DFT results

Task: estimate the r2SCAN result for the Ce-Ni-Ga compound Ce₂NiGa₁₀ [I4/mmm].
Answer: closest Ga–Ga contact distance 2.41 Å, shortest Ni–Ga bond length 2.50 Å and shortest Ce–Ga bond length 3.21 Å